N12 gives the tetragonal Nb₃Ru₄Cu(100) surface (I4/mmm, no. 139) (thickness t = 11.0 Å) (remark: doubtful: it includes the strain energy of another functional's geometry) a surface formation energy of 2.55 J/m2.
DFT (LDA) gives the (001) surface of MgZn2 (C2/c) (12.1 Å film) (remark: doubtful: it includes the strain energy of another functional's geometry) a surface formation energy of 0.64 J/m2.
r2SCAN+rVV10 predicts that the tetragonal Rb₂PdH₄(100) surface (I4/mmm, no. 139) (thickness t = 12.0 Å) (remark: doubtful: it includes the strain energy of another functional's geometry) has a surface formation energy of 0.28 J/m2.
hybrid DFT (HSE06) predicts that the tetragonal V₇Sn(100) surface (I4/mmm, no. 139) (thickness t = 10.6 Å) (remark: doubtful: it includes the strain energy of another functional's geometry) has a surface formation energy of 2.49 J/m2.